{"formula": "Mg4LaAl3", "sg": "P4/mmm", "case": "ε_biax = -3% in the (100) plane", "xc": "DFT-LDA", "density of electronic states g(E) within roughly 0.2 eV on either side of the Fermi level [states/eV per atom]": 0.347, "elastic strain energy [meV/atom]": 12.68, "mean in-plane stress σ∥ (positive = tensile) [GPa]": -3.214}
{"formula": "Ir3Au", "sg": "R-3m", "xc": "OFR2", "density of electronic states g(E) within roughly 0.2 eV on either side of the Fermi level [states/eV per atom]": 0.919, "mean Fermi speed [10⁵ m/s]": 5.255, "relative energy vs. the I4/mmm polymorph [meV/atom]": -159.6}